DFT results

the cesium lithium chloride CsLi4Cl5 in Pmc21, orthorhombic was studied in r²SCAN, where its maximum thickness-extensional electromechanical coupling k_t² equals 12.2 %, its maximum longitudinal piezoelectric strain coefficient equals 31.1 pC/N, its largest e33 over all crystal orientations equals 0.48 C m⁻², its maximum effective transverse piezoelectric coefficient e31,f equals 0.51 C m⁻², its maximum longitudinal piezoelectric voltage coefficient equals 408.1 mV m/N and its largest ratio of the squared effective piezoelectric coefficient e31,f to the absolute permittivity equals 4.1 GPa.

LuCdCI in P-3m1, trigonal was studied in r2SCAN+D4 with independent particles and r2SCAN+D4's gap, where absorption reaches 1 per μm, where its photon energy at which the absorption coefficient reaches 1 μm⁻¹ equals 1.77 eV.

BaTiO3 in P4mm was studied in PBEsol, of the electrons alone, at long wavelengths, where its refractive index n equals 2.483 and its optical birefringence equals 0.117. As measured, BaTiO3 (cubic, Pm-3m) has a refractive index of 2.4 (single crystal, approximate, above Curie point, interferometry). As measured, BaTiO3 (phase not stated) has a size of the birefringence of 0.056 (single crystal, at 546 nm, flux-grown, ferroelectric phase).

the thorium technetium nitride Th2TcN3 in Immm, orthorhombic was studied in r²SCAN, where its average volume per atom equals 14.9 Å³ per atom.

intermetallic NbMo3 in Fm-3m, cubic was studied in PBEsol, Reuss's bound at 300 K, where its BR (300 K, PBEsol) equals 251 GPa.

Within PBEsol, with HSE06's band energies, NaLiAl2Te4 in I-4 (carriers: holes) is found to have a μh (best axis, full matrix elements) of 94 cm2/V·s, a μp in the basal plane of a uniaxial (tetragonal, trigonal or hexagonal) crystal of 57 cm2/V·s, a c-axis hole mobility (tetragonal, trigonal or hexagonal crystal) of 94 cm2/V·s, a hole weighted mobility μw (mobility × DOS mass^(3/2)) of 36 cm2/V·s, a hole momentum relaxation time of 27 fs and a magnitude of the thermoelectric power α for hole doping of 10¹⁸ cm⁻³ within that model of 390 μV K⁻¹.

Within r2SCAN, of the electrons alone, at long wavelengths, the thallium cadmium chloride TlCdCl3 in Pnma, orthorhombic is found to have an optical birefringence of 0.018 and a refractive index n of 1.984.

Within r2SCAN+D4, the mercury uranium oxide HgUO4 in R-3m, rhombohedral is found to have a mass per unit volume of 10.72 g/cc.

Mo3SiP2 in P-62m, hexagonal was studied in r²SCAN, where its phonon-limited resistivity at 300 K along the most conductive direction (r2SCAN) equals 13.33 μΩ·cm, its maximum-to-minimum directional resistivity ratio from the r²SCAN functional equals 1.97, its ρph(77 K) from Ziman's formula with r2SCAN equals 1.89 μΩ·cm, its temperature coefficient of the phonon-limited resistivity at 300 K equals 0.41 % per K, its τ_Drude (300 K, r2SCAN) equals 12.1 fs and its ħω_p (r²SCAN) equals 4.51 eV.

intermetallic WAl5 in P6322, hexagonal was studied in r2SCAN, from the Fermi surface, where its mean free-carrier plasma frequency ωpl equals 4.07 eV.

Within LAK, tetragonal scheelite BiVO4 is found to have a calculated difference between the direct and fundamental band gaps (LAK) of 0.07 eV.

Within r²SCAN, Zr3P2Te in R-3m, rhombohedral is found to have a solar absorptivity of a planar surface of 45 %, a Q_LSP (−ε′/ε″) at 633 nm of 0.06, a reflectivity R(λ = 633 nm) of 55 %, a variation of reflectance R with polarisation at 633 nm of 5 points and a second-largest principal plasma energy ħω_p as a fraction of the largest of 1.

CsI2Br in Pnma, orthorhombic (temperature: 300) was studied in r2SCAN+rVV10, where its highest principal lattice thermal conductivity (LTC) at 300 K from an r2SCAN phonon BTE calculation equals 0.35 W m⁻¹ K⁻¹, its r2SCAN BTE phonon thermal conductivity κph in the direction of poorest heat conduction at 300 K equals 0.32 W m⁻¹ K⁻¹, its κL,max/κL,min at 300 K (r2SCAN, BTE) equals 1.10, its isotope-pure κph at T = 300 K, averaged over directions (BTE, r2SCAN) equals 0.33 W m⁻¹ K⁻¹, its mode-averaged phonon linewidth normalized by frequency at 300 K in r2SCAN with van der Waals corrections equals 6.0 % and its relative coherence contribution to the lattice thermal conductivity at 300 K (dispersion-corrected r2SCAN) equals 27 %.

Ba2SeS in R-3m, rhombohedral was studied in r²SCAN, where its electron effective mass equals 0.44 m_e.

Within r²SCAN, Na3TeF in P63/mmc, hexagonal is found to have an ε(0) of 9.7.

the yttrium gold oxide YAuO2 in R-3m, rhombohedral was studied in G0W0 from r2SCAN (with r2SCAN's spin-orbit coupling added), where its minimum vertical band gap from one-shot GW with spin-orbit coupling equals 3.90 eV and its calculated energy of the minimum direct gap above Eg in G₀W₀ with SO coupling equals 0.00 eV.

Within r2SCAN, from the optical spectrum, intermetallic BaZn5 in P6/mmm, hexagonal is found to have an intraband plasma frequency of 5.43 eV.

Y2SiCl2 in P-3m1 (temperature: 300, bands: hse06) was studied in Boltzmann transport at a constant relaxation time (r2SCAN's bands fitted to HSE06's, with spin-orbit coupling), where its undoped Seebeck coefficient at 300 K equals -328 μV K⁻¹.

tetragonal SiS2 (start: r²SCAN) was studied in GW (G0W0 from r2SCAN), where its calculated energy gap equals 4.49 eV.

the cesium mercury oxide Cs2HgO2 in I4/mmm, tetragonal was studied in r²SCAN, where its mass per unit volume equals 5.83 g/cc, its energy relative to competing phases equals -238 meV per atom and its cohesive energy per atom equals 2.66 eV per atom.

the potassium niobium oxide K3NbO4 in Pmn21, orthorhombic was studied in r²SCAN, where its total magnetic moment per atom equals 0.00 μ_B/atom.

Within r²SCAN, RhAs2 in P21/c is found to have an average volume per atom of 17.5 Å³ per atom.

the gallium aluminum fluoride GaAlF4 in P4/mmm, tetragonal was studied in HSE06, where its calculated energy gap equals 4.98 eV.

the calcium indium antimonide Ca4InSb in Pmn21, orthorhombic was studied in r²SCAN, where its total magnetic moment per atom equals 0.00 μ_B/atom.